Computed values

Task: estimate the r²SCAN ΔSCF on HSE06 geometries result for an O atom (bonded to 1 Si at 1.68 Å and 2 Al at 1.81 to 1.88 Å; 5.0 Å into the amorphous Al2SiO5 from the interface at the N face (000-1) of GaN) in a stack of Al2SiO5 film on the GaN(0001) substrate (remark: atoms' shifts narrowly missed their lab check; one small model of the interface).
Answer: O 1s chemical shift from the average binding energy in the bulk-like region of the amorphous Al2SiO5 0.61 eV

Task: estimate the HSE06 ΔSCF result for an O atom (bonded to 1 Al at 1.74 Å and 2 Hf at 2.07 to 2.12 Å; 2.3 Å from the defect's centre; 0.5 Å into the amorphous Al2O3 from the interface) at an O vacancy (charge 0; 1.9 Å into the amorphous Al2O3 from the interface) in a stack of a-HfO2-coated a-Al2O3 (remark: atoms' shifts narrowly missed their lab check; one small model of the interface).
Answer: O 1s core-level shift (CLS) referenced to the same atom in the defect-free cell 0.17 eV

Task: estimate the r²SCAN ΔSCF on r²SCAN+rVV10 geometries result for an O atom (in C4CrO4; bonded to C, and to Ru of the surface; O-C 1.21 Å, O-surface Ru 2.24 Å) of reacted Cr(CO)6 (split into C4CrO4 (on Ru) and 2 × CO (on Ru)) on bare Ru(0001) (coverage 0.99 per nm²) (remark: not checked against measurements; other products may be lower).
Answer: O 1s XPS chemical shift referenced to O bonded to C in the free Cr(CO)6 molecule after addition of the adsorbate-free surface's work function -3.52 eV, ΔBE_initial(O 1s) vs. O bonded to C in Cr(CO)6(g), with Φ of the adsorbate-free surface added -0.49 eV and core-hole screening part of the O 1s CLS relative to O bonded to C in an isolated Cr(CO)6 molecule, with the pre-adsorption surface work function added to the binding energy -3.03 eV

Task: estimate the PBEsol ΔSCF on r²SCAN geometries result for Y_Ti in antiferrodistortive SrTiO3 (charge -1, atom: O with 1 Ti at 1.85 Å, 1 Y at 2.14 Å and 4 Sr at 2.55 to 3.13 Å, 2.1 Å from the defect) (remark: such values missed their lab check).
Answer: O 1s core-level shift relative to the same site in the perfect crystal -0.05 eV and ΔEB(O 1s) relative to the perfect-crystal O site average -0.04 eV

Task: estimate the HSE06 ΔSCF on r²SCAN geometries result for an O atom (neighbours Ga at 1.85 Å (which has 4 O), Ga at 1.86 Å (4 O), Zn at 2.00 Å (4 O); 2.83 Å from the defect) at an O vacancy (charge +2; the missing O was bonded to 1 In and 2 Ga; nearest metals In at 2.1 Å, Ga at 2.6 Å, Ga at 2.7 Å, Ga at 2.8 Å and Zn at 3.0 Å) in InGaZnO4 (amorphous) (remark: not checked against measurements; a learned potential made the glass; includes a lasting rearrangement of the glass; without the cell's charged background, about 0.2 eV higher per unit of positive charge).
Answer: O 1s XPS binding energy shift vs. the mean over O atoms in the defect-free film 0.45 eV

Q: What does HSE06 ΔSCF give for an O atom (bonded to 1 H at 1.02 Å and 2 In at 2.09 to 2.29 Å; bonded to the added H; 0.9 Å into the amorphous In3GaZn2O8 from the interface) at an O vacancy with added 2 H (charge +4; 2.0 Å into the amorphous In3GaZn2O8 from the interface) in a stack of a-Al2O3-coated a-In3GaZn2O8 (remark: atoms' shifts narrowly missed their lab check; one small model of the interface; includes a wider rearrangement of the stack; the passivant doesn't stay bonded at the defect)?
A: The O 1s core-level shift (CLS) referenced to the same atom in the defect-free cell is 2.57 eV.

Task: estimate the PBEsol ΔSCF on HSE06 geometries result for an O atom (bonded to 2 Ga at 1.88 to 1.98 Å and 1 Zn at 1.97 Å; 2.9 Å from the defect's centre; 2.6 Å into the amorphous InGaZnO4 from the interface) at a Ga vacancy with added 2 H (charge -1; 2.0 Å into the amorphous InGaZnO4 from the interface) in a stack of a-Al2O3-coated a-InGaZnO4 (remark: atoms' shifts narrowly missed their lab check; one small model of the interface; includes a wider rearrangement of the stack; a lower structure may be missing).
Answer: O 1s chemical shift from the average binding energy in the bulk-like region of the amorphous InGaZnO4 in the absence of the defect -0.41 eV, initial-state (IS) core-level shift ΔEIS of O 1s, with the mean binding energy inside the defect-free amorphous InGaZnO4 taken as zero -0.67 eV and final-state relaxation component of the oxygen 1s photoemission shift from the average line inside the amorphous InGaZnO4 before the defect is introduced 0.26 eV

Q: What does LAK ΔSCF on r²SCAN geometries give for an O atom (bonded to 2 Al at 1.76 to 1.79 Å and 1 Ru at 2.12 Å; 2.2 Å into the amorphous Al2O3 from the electrode's outer plane) in a stack of Ru(0001)/amorphous Al2O3/Ru(0001) stack (remark: atoms' shifts narrowly missed their lab check; one small model of the interface; the stack has a lower, rebuilt form; the shift's zero is unsure by a few tenths of an eV)?
A: The O 1s peak shift toward higher binding energy from the average position in a-Al2O3 at 3 to 5.5 Å from the metal surface is -1.34 eV.

Q: What does PBEsol ΔSCF on r²SCAN+rVV10 geometries give for an O atom (in ClMoO2; bonded to Mo, and to In of the surface; one of 2 alike) of reacted MoO2Cl2 (split into ClMoO2 (on In and O) and Cl (on In)) on pristine bixbyite-type In2O3(111) (at a coverage of 0.56/nm²) (remark: not checked against measurements; other products may be lower)?
A: The EB(O 1s) − EB(O 1s, O bonded to Mo in MoO2Cl2 gas) is -1.96 eV.

Q: What does HSE06 ΔSCF on r²SCAN geometries give for an O atom (neighbours Ga at 1.81 Å (which has 4 O), Ga at 1.87 Å (6 O), Ga at 1.93 Å (5 O)) in amorphous indium gallium oxide with an atomic In:Ga ratio of 1:2 (non-defective cell, melt-quench realization 2) (remark: not checked against measurements; a learned potential made the glass)?
A: The O 1s XPS binding energy shift vs. the mean over O atoms in the defect-free film is 0.23 eV.

Q: What does PBEsol ΔSCF on r²SCAN+rVV10 geometries give for an O atom (in C5H8O2; bonded to H and C; accepting an H bond from N, donating an H bond to O) of reacted acetylacetone (enol) (inserted into a surface Si-Si bond) on Si(100)-(2×1):H,NH2 with one of each on every dimer and all NH2 along the same edge of the row (at a coverage of 0.85/nm²) (remark: not checked against measurements; other products may be lower)?
A: The core-level O 1s binding-energy shift (relative to O bonded to H and C in gaseous Hacac) is -1.54 eV.

Task: estimate the r²SCAN ΔSCF on HSE06 geometries result for an O atom (bonded to 1 H at 0.99 Å and 2 In at 2.03 to 2.08 Å; bonded to the added H; 1.2 Å into the amorphous InGaZnO4 from the interface) at an O vacancy with added H (charge +3; 1.8 Å into the amorphous InGaZnO4 from the interface) in a stack of a-SiO2-coated a-InGaZnO4 (remark: atoms' shifts narrowly missed their lab check; one small model of the interface; includes a wider rearrangement of the stack; atoms move off their sites; the passivant doesn't stay bonded at the defect).
Answer: O 1s chemical shift from the average binding energy in the bulk-like region of the amorphous InGaZnO4 in the absence of the defect 2.76 eV

Q: What does PBEsol ΔSCF on r²SCAN geometries give for C on Al's site next to Ge on Al's site in α-Al2O3 in R-3c (charge +2, atom: O with 1 C at 1.30 Å and 1 Al at 2.02 Å, 1.3 Å from the defect) (remark: such values missed their lab check)?
A: The O 1s core-level shift relative to the perfect crystal is 3.00 eV.

Q: What does PBEsol ΔSCF on HSE06 geometries give for an O atom (bonded to 1 Si at 1.66 Å and 1 Hf at 1.99 Å with an angle of 130°; 2.7 Å from the defect's centre; 2.6 Å into the amorphous SiO2 from the SiO2/HfO2 interface nearest the channel's lower face) at an O vacancy (charge 0; 2.2 Å into the amorphous SiO2 from the Si/SiO2 interface at the channel's lower face) in a stack of HfO2/SiO2 bilayer on (001) silicon (remark: atoms' shifts narrowly missed their lab check; one small model of the interface)?
A: The O 1s core-level shift (CLS) referenced to the same atom in the defect-free cell is -0.23 eV, the O 1s initial-state shift referenced to the same atom without the defect is -0.05 eV and the final-state term of ΔEB(O 1s) relative to the same atom in the defect-free model is -0.18 eV.

Task: estimate the LAK ΔSCF on r²SCAN geometries result for an O atom (neighbours Ga at 1.88 Å (which has 4 O), Ga at 1.91 Å (4 O), In at 2.19 Å (5 O), In at 2.55 Å (6 O); 2.25 Å from the defect) at an O vacancy (charge +2; the missing O was bonded to 4 In and 1 Ga; nearest metals Ga at 2.2 Å, In at 2.2 Å, In at 2.4 Å, In at 2.5 Å and In at 2.6 Å) in amorphous indium gallium oxide with an atomic In:Ga ratio of 3:1 (remark: not checked against measurements; a learned potential made the glass; includes a lasting rearrangement of the glass; without the cell's charged background, about 0.2 eV higher per unit of positive charge).
Answer: O 1s XPS binding energy shift vs. the mean over O atoms in the defect-free film 1.13 eV

Task: estimate the PBEsol ΔSCF on r²SCAN+rVV10 geometries result for an O atom (in C2F3O2, which has no bond to the surface; bonded to C; accepting an H bond from N; one of 2 alike) of reacted CF3COOH (split into C2F3O2 (with no bond to the surface) and H (on N)) on NH2/NH-terminated β-Si3N4(0001) with 6.0 NH2 nm⁻² and 6.0 NH nm⁻² (at a coverage of 0.67/nm²) (remark: not checked against measurements; other products may be lower).
Answer: EB(O 1s) − EB(O 1s, O bonded to C in CF3COOH gas) -4.22 eV

Q: What does r²SCAN ΔSCF on HSE06 geometries give for an O atom (bonded to 1 H at 1.03 Å, 1 Si at 1.65 Å and 1 Ga at 1.94 Å; bonded to the added H; 1.8 Å into the amorphous SiO2 from the interface at the N face (000-1) of GaN) at interstitial H (charge +1; 2.4 Å into the amorphous SiO2 from the interface at the N face (000-1) of GaN) in a stack of GaN/SiO2 heterostructure formed on the polar surfaces of GaN (remark: atoms' shifts narrowly missed their lab check; one small model of the interface)?
A: The O 1s chemical shift from the average binding energy in the bulk-like region of the amorphous SiO2 in the absence of the defect is 1.70 eV.

Q: What does HSE06 ΔSCF on r²SCAN+rVV10 geometries give for an O atom (in C8H11O2Si; bonded to C and Si; accepting an H bond from O) of the adsorbed product of the step O-H* + SiPh(OMe)3 → O-SiPh(OMe)2* + MeOH on amorphous SiO2 with 4.1 OH per nm² (coverage 0.69 per nm²) (remark: not checked against measurements; one small patch, and a learned potential made the glass; the surface is metastable, as it has a lower form; the product may have lower forms)?
A: The core-level O 1s binding-energy shift (relative to O bonded to C and Si in gaseous SiPh(OMe)3) is 0.58 eV.

Q: What does PBEsol ΔSCF on r²SCAN geometries give for O on C's site next to O on C's site in C in Fd-3m (charge -2, atom: O with 2 C at 1.36 to 1.37 Å, part of the defect) (remark: such values missed their lab check)?
A: The O 1s binding energy minus that of interstitial oxygen in charge state 0 is -2.04 eV.

Task: estimate the r²SCAN ΔSCF on HSE06 geometries result for an O atom (bonded to 2 Al at 1.76 to 1.89 Å and 1 Ga at 2.05 Å; 1.0 Å into the amorphous Al2O3 from the interface) in a stack of Al2O3 on In0.5Ga0.5As(110) (remark: atoms' shifts narrowly missed their lab check; one small model of the interface; the alloy is an ordered stand-in).
Answer: O 1s chemical shift from the average binding energy in the bulk-like region of the amorphous Al2O3 -1.39 eV

Q: What does RPBE ΔSCF on r²SCAN+rVV10 geometries give for an O atom (in OH; bonded to H, and to 3 Co of the surface; one of 2 alike) of reacted H2O2 (split into 2 × OH (on Co)) on bare Co(0001) (coverage 1.19 per nm²) (remark: not checked against measurements; other products may be lower)?
A: The O 1s binding energy shift vs. O bound to H and O in gaseous H2O2, after adding the work function of the adsorbate-free surface is -4.43 eV.

Q: What does HSE06 ΔSCF on r²SCAN geometries give for an O atom (neighbours Ga at 1.86 Å (which has 4 O), Zn at 1.93 Å (4 O), Zn at 1.98 Å (4 O), Zn at 2.27 Å (4 O); 2.73 Å from the defect) at an O vacancy (charge 0; the missing O was bonded to 1 Ga and 2 Zn; nearest metals Ga at 1.5 Å, Zn at 1.6 Å, Zn at 1.7 Å, Zn at 3.2 Å and Ga at 3.3 Å) in amorphous multicomponent oxide with In, Ga and Zn cations in a mole ratio of 1:1:2 (remark: not checked against measurements; a learned potential made the glass)?
A: The O 1s XPS binding energy shift vs. the mean over O atoms in the defect-free film is 0.16 eV.

Task: estimate the r²SCAN ΔSCF result for O_i–H_i in HfZrO4 in No. 7 (polar orthorhombic phase, Hf and Zr in alternate (001) planes, charge -1, on the O site with 2 Hf at 2.04 to 2.14 Å and 1 Zr at 2.17 Å, atom: O with 1 H at 0.98 Å, 1 Hf at 2.13 Å, 2 Zr at 2.24 to 2.34 Å and 5 O at 2.35 to 2.75 Å, part of the defect) (remark: such values missed their lab check).
Answer: ΔEB(O 1s) relative to the perfect-crystal O site average 0.93 eV, initial-state term of ΔEB(O 1s) (reference: mean over O sites in the perfect lattice) 0.37 eV and screening contribution to the O 1s binding-energy shift vs. the oxygen site average in the pristine crystal 0.56 eV

Task: estimate the PBEsol ΔSCF on HSE06 geometries result for an O atom (bonded to 2 Si at 1.64 Å with an angle of 154°; 2.6 Å from the defect's centre; 3.5 Å into the amorphous Si4O5N2 from the interface) at an O vacancy (charge 0; 4.8 Å into the amorphous Si4O5N2 from the interface) in a stack of (001)Si/Si4O5N2 structure (remark: atoms' shifts narrowly missed their lab check; one small model of the interface).
Answer: O 1s chemical shift from the average binding energy in the bulk-like region of the amorphous Si4O5N2 in the absence of the defect -0.25 eV, initial-state (IS) core-level shift ΔEIS of O 1s, with the mean binding energy inside the defect-free amorphous Si4O5N2 taken as zero 0.04 eV and final-state relaxation component of the oxygen 1s photoemission shift from the average line inside the amorphous Si4O5N2 before the defect is introduced -0.29 eV